At the r2SCAN+rVV10 level, the (1-11) surface of Pb6Y2HfSn2Te13 (P-1) shows a surface formation energy of 0.37 J/m^2.
At the r2SCAN level, the point defect He(i) in rutile HfO2 (remark: in a cell of 12 atoms) shows a binding energy (BE) of one additional He atom of -1.45 eV and a relaxation volume of one He interstitial of 1.3 Å³.
At the r2SCAN+rVV10 level, orthorhombic NiSeS(011) (Pmn21, orthorhombic) (remark: may be polar) shows a surface formation energy of 0.83 J/m^2.
At the r2SCAN level, Nb3Ag (Pm-3n) shows a shear modulus of 59 GPa and an E of 158 GPa.
At the HSE06 level, tetragonal Th3SbN3 (P42/mnm, tetragonal) shows a calculated minimum vertical gap between the valence and conduction bands of 1.26 eV.
At the r2SCAN level, trigonal Bi14SnTcAs8S12 (P3m1, trigonal) shows a largest atomic magnetic moment of 1.95 Bohr magnetons, a saturation magnetization of 0.00 T and an energy gain of the FM state over the most stable alternative spin configuration of -12 meV per magnetic atom.
According to r2SCAN, trigonal SmTa26C27 (P-3m1, trigonal) (remark: 4f moments left out) has a magnetic moment per atom of 0.00 μB per atom.
At the r2SCAN level, Be2CdGe5As2Te2 (P-4m2) shows a bulk modulus B of 64 GPa.